First-principles data

We ran PBE+U on triclinic Cr₃MoCa₄O₁₂ in P1 and found that its formation energy per atom is -2.70 eV per atom.